Relaxed structures from a DFT study of the ligand transfer F* + AlCl(CH3)2 → Cl* + AlF(CH3)2, which hands Cl to a top Zr atom (originally bonded to 6 F; already with 1 Cl in place of as many F) on β-ZrF4(100)

They can include metastable forms and reference structures, such as a clean host or a free molecule. Learned potentials proposed many of the starting structures, and made any amorphous part.

A slab (AlC2Cl2F127H6Zr32), relaxed in r2SCAN+rVV10 with the first 54 atoms held:
170
Lattice="12.5928 0 0 3.1541 12.1914 0 0 0 30" pbc="T T F"
F 8.293 0.229 6.013
F 3.203 1.425 6
F 3.574 6.325 6.014
F 11.076 7.521 6
F 10.513 4.226 6.604
F 6.764 6.041 6.618
F 5.794 10.322 6.604
F 14.638 12.137 6.618
F 1.495 4.386 6.896
F 9.369 10.482 6.896
F 5.878 0.895 7.079
F 13.751 6.991 7.079
F 4.005 3.724 7.285
F 11.879 9.819 7.285
Zr 4.113 1.719 7.613
Zr 2.83 5.574 7.57
Zr 11.987 7.815 7.613
Zr 10.704 11.67 7.57
F 10.845 2.102 8.087
F 6.126 8.197 8.088
F 8.74 5.354 8.188
F 4.021 11.45 8.188
F 11.486 5.972 8.32
F 6.767 12.068 8.32
F 4.787 5.819 8.4
F 12.66 11.915 8.4
Zr 11.532 0.152 8.48
Zr 10.416 4.125 8.471
Zr 6.812 6.248 8.48
Zr 5.697 10.221 8.471
F 7.436 0.999 9.049
F 2.662 2.151 9
F 2.717 7.094 9.049
F 10.536 8.247 9.001
F 0.376 1.393 9.327
F 5.309 2.244 9.284
F 8.855 3.015 9.265
F 12.305 3.808 9.312
F 6.688 4.335 9.289
F 8.249 7.488 9.327
F 13.182 8.34 9.285
F 4.135 9.111 9.265
F 7.586 9.904 9.312
F 14.561 10.431 9.289
F 2.225 4.56 9.396
F 10.1 10.656 9.396
F 10.72 0.757 10.428
Zr 7.088 2.545 10.386
Zr 1.327 2.974 10.4
F 10.132 5.055 10.414
F 6.001 6.853 10.428
Zr 2.369 8.641 10.386
Zr 9.201 9.069 10.4
F 5.413 11.15 10.414
F 1.837 1.192 11.446
F 14.104 7.042 11.428
F 9.704 7.292 11.445
F 6.192 0.976 11.471
F 8.634 1.633 11.48
F 3.105 3.36 11.477
F 8.026 4.05 11.458
F 3.928 7.739 11.505
F 10.971 9.42 11.489
F 3.314 10.139 11.479
F 8.665 10.755 11.515
F 12.281 2.461 11.555
F 5.613 3.472 11.559
F 13.415 4.635 11.563
F 7.554 8.561 11.557
F 13.51 9.589 11.557
Zr 9.384 5.391 12.335
F 7.498 6.195 12.347
F 12.212 0.09 12.358
Zr 10.608 1.468 12.358
F 10.285 3.486 12.372
Zr 5.883 7.559 12.376
F 5.574 9.589 12.406
Zr 4.663 11.486 12.355
F 12.977 11.782 12.749
F 5.101 5.687 12.809
F 11.392 5.682 12.761
F 6.675 11.782 12.785
F 12.474 7.882 13.076
F 10.57 11.26 13.059
F 4.605 1.782 13.244
Zr 4.285 3.802 13.176
F 2.707 5.217 13.177
Zr 13.408 6.002 13.16
Zr 12.183 9.917 13.152
Zr 8.686 12.072 13.162
F 2.559 2.857 13.928
F 1.488 0.632 13.953
F 6.916 1.196 14.028
F 9.281 1.79 13.954
F 6.257 3.63 14.028
F 8.619 4.356 14.006
F 9.402 6.769 13.951
F 2.178 7.428 13.963
F 4.605 7.925 14.035
F 8.418 10.104 13.963
F 11.797 1.888 14.05
F 13.047 4.111 14.084
F 7.105 7.946 14.056
F 10.629 8.942 14.124
F 3.909 10.396 14.082
F 14.01 9.746 14.165
F 4.897 0.106 15.136
Zr 0.947 2.314 15.146
Zr 7.824 2.73 15.109
F 4.173 4.443 15.142
F 12.731 6.372 15.086
Zr 8.866 8.403 15.117
F 11.963 10.884 15.081
Zr 3.101 8.825 15.196
F 9.607 3.227 16.028
F 2.694 1.503 16.077
F 3.499 6.895 16.126
F 0.208 0.653 16.166
F 6.027 2.248 16.181
F 1.878 3.863 16.249
F 8.059 6.82 16.224
F 9.733 10.012 16.216
F 8.292 0.993 16.262
F 10.448 7.527 16.266
F 14.038 8.264 16.337
F 7.408 9.223 16.325
F 12.15 3.051 16.471
F 7.394 4.243 16.5
F 4.803 9.004 16.461
F 15.229 10.421 16.465
Zr 4.501 1.149 17.029
Zr 12.38 7.202 17.049
Zr 11.225 11.216 16.97
Zr 3.321 5.078 17.072
F 11.981 9.278 17.139
F 6.584 11.547 17.145
F 11.514 5.355 17.195
F 5.387 5.53 17.218
F 6.294 0.024 17.368
F 14.069 6.004 17.43
F 4.059 3.148 17.47
F 13.121 11.587 17.478
Zr 10.595 3.541 17.915
Zr 7.308 5.76 17.882
Zr 6.135 9.715 17.966
Zr 15.28 11.954 18.007
F 11.005 1.498 18.098
F 9.25 5.263 18.083
F 6.565 7.646 18.189
F 4.402 10.763 18.163
F 8.903 2.853 18.552
H 9.363 7.679 18.62
F 8.045 10.199 18.697
F 4.5 1.018 18.904
F 3.448 5.277 18.935
F 12.293 7.349 18.92
F 10.687 10.598 18.882
Cl 1.121 1.288 18.997
F 11.48 3.921 19.533
F 6.908 5.169 19.614
C 9.332 7.909 19.694
F 5.834 9.46 19.812
Al 9.349 9.855 19.891
Cl 14.555 10.824 19.938
H 8.378 7.559 20.109
H 10.125 7.331 20.165
H 9.057 12.003 21.204
C 9.171 10.948 21.465
H 8.292 10.663 22.048
H 10.036 10.867 22.128

A slab (AlC2Cl2F127H6Zr32), relaxed in r2SCAN+rVV10 with the first 54 atoms held:
170
Lattice="12.5928 0 0 3.1541 12.1914 0 0 0 30" pbc="T T F"
F 8.293 0.229 6.013
F 3.203 1.425 6
F 3.574 6.325 6.014
F 11.076 7.521 6
F 10.513 4.226 6.604
F 6.764 6.041 6.618
F 5.794 10.322 6.604
F 14.638 12.137 6.618
F 1.495 4.386 6.896
F 9.369 10.482 6.896
F 5.878 0.895 7.079
F 13.751 6.991 7.079
F 4.005 3.724 7.285
F 11.879 9.819 7.285
Zr 4.113 1.719 7.613
Zr 2.83 5.574 7.57
Zr 11.987 7.815 7.613
Zr 10.704 11.67 7.57
F 10.845 2.102 8.087
F 6.126 8.197 8.088
F 8.74 5.354 8.188
F 4.021 11.45 8.188
F 11.486 5.972 8.32
F 6.767 12.068 8.32
F 4.787 5.819 8.4
F 12.66 11.915 8.4
Zr 11.532 0.152 8.48
Zr 10.416 4.125 8.471
Zr 6.812 6.248 8.48
Zr 5.697 10.221 8.471
F 7.436 0.999 9.049
F 2.662 2.151 9
F 2.717 7.094 9.049
F 10.536 8.247 9.001
F 0.376 1.393 9.327
F 5.309 2.244 9.284
F 8.855 3.015 9.265
F 12.305 3.808 9.312
F 6.688 4.335 9.289
F 8.249 7.488 9.327
F 13.182 8.34 9.285
F 4.135 9.111 9.265
F 7.586 9.904 9.312
F 14.561 10.431 9.289
F 2.225 4.56 9.396
F 10.1 10.656 9.396
F 10.72 0.757 10.428
Zr 7.088 2.545 10.386
Zr 1.327 2.974 10.4
F 10.132 5.055 10.414
F 6.001 6.853 10.428
Zr 2.369 8.641 10.386
Zr 9.201 9.069 10.4
F 5.413 11.15 10.414
F 1.837 1.192 11.446
F 14.105 7.043 11.429
F 9.704 7.292 11.445
F 6.192 0.976 11.472
F 8.634 1.633 11.479
F 3.106 3.359 11.476
F 8.026 4.05 11.458
F 3.928 7.739 11.505
F 10.972 9.419 11.488
F 3.314 10.14 11.478
F 8.664 10.755 11.515
F 12.281 2.462 11.555
F 5.613 3.471 11.559
F 13.414 4.635 11.563
F 7.554 8.561 11.557
F 13.51 9.589 11.558
Zr 9.384 5.391 12.335
F 7.498 6.195 12.347
F 12.212 0.091 12.357
Zr 10.608 1.468 12.358
F 10.285 3.486 12.371
Zr 5.882 7.559 12.377
F 5.574 9.589 12.407
Zr 4.663 11.486 12.355
F 12.977 11.782 12.749
F 5.101 5.687 12.809
F 11.392 5.682 12.761
F 6.675 11.782 12.784
F 12.475 7.882 13.076
F 10.57 11.26 13.058
F 4.605 1.781 13.246
Zr 4.285 3.802 13.177
F 2.707 5.217 13.176
Zr 13.408 6.002 13.161
Zr 12.183 9.917 13.151
Zr 8.687 12.072 13.162
F 2.557 2.858 13.925
F 1.487 0.631 13.953
F 6.916 1.195 14.03
F 9.279 1.79 13.953
F 6.257 3.63 14.029
F 8.62 4.356 14.007
F 9.401 6.769 13.951
F 2.178 7.425 13.967
F 4.603 7.924 14.034
F 8.418 10.104 13.963
F 11.796 1.887 14.051
F 13.046 4.112 14.084
F 7.104 7.946 14.057
F 10.628 8.942 14.122
F 3.905 10.395 14.079
F 14.007 9.744 14.167
F 4.896 0.104 15.137
Zr 0.947 2.313 15.146
Zr 7.824 2.731 15.11
F 4.171 4.442 15.143
F 12.73 6.372 15.086
Zr 8.866 8.404 15.116
F 11.962 10.888 15.079
Zr 3.102 8.825 15.196
F 9.608 3.224 16.028
F 2.697 1.506 16.072
F 3.505 6.895 16.133
F 0.21 0.652 16.167
F 6.027 2.248 16.183
F 1.879 3.865 16.249
F 8.06 6.823 16.227
F 9.734 10.012 16.214
F 8.292 0.993 16.262
F 10.449 7.527 16.263
F 14.042 8.262 16.34
F 7.41 9.225 16.326
F 4.803 9.015 16.45
F 12.151 3.051 16.471
F 7.398 4.244 16.503
F 15.229 10.423 16.466
Zr 4.501 1.147 17.028
Zr 12.381 7.201 17.049
Zr 11.226 11.215 16.969
Zr 3.321 5.076 17.075
F 11.985 9.278 17.132
F 6.571 11.549 17.144
F 11.514 5.355 17.195
F 5.388 5.516 17.224
F 6.296 0.023 17.367
F 14.069 6.005 17.434
F 4.056 3.144 17.472
F 13.121 11.589 17.477
Zr 10.595 3.538 17.915
Zr 7.31 5.764 17.884
Zr 6.134 9.715 17.966
Zr 15.282 11.951 18.008
F 11.011 1.496 18.099
F 9.249 5.253 18.082
F 6.536 7.644 18.174
F 4.394 10.745 18.181
F 8.908 2.843 18.556
H 9.32 7.682 18.564
F 8.047 10.209 18.685
F 4.503 1.013 18.903
F 3.445 5.273 18.938
F 12.281 7.354 18.92
F 10.684 10.583 18.878
Cl 1.131 1.283 18.989
F 11.485 3.921 19.53
F 6.91 5.177 19.618
C 9.299 7.888 19.643
F 5.861 9.462 19.818
Al 9.343 9.833 19.875
Cl 14.545 10.838 19.946
H 10.087 7.29 20.098
H 8.342 7.55 20.062
H 9.058 11.955 21.223
C 9.176 10.897 21.469
H 8.301 10.603 22.054
H 10.046 10.808 22.124
